Calculated properties

HSE06 on r²SCAN geometries predicts that an O atom (bonded to 2 In and 1 Ga; 3.50 Å from the defect) at interstitial H (charge -1; as a hydroxyl; nearest metals Zn at 2.3 Å, Ga at 2.3 Å, Ga at 2.5 Å, Ga at 2.6 Å and Zn at 2.9 Å) in amorphous form of InGaZnO4 (remark: such values missed their lab check; a learned potential made the glass; it may ionize in a larger cell; metals trap two of the electrons, and in HSE06 such forms are almost never as stable as charge +1) has an electric quadrupole coupling constant C_Q of the O-17 nucleus of 4.31 MHz.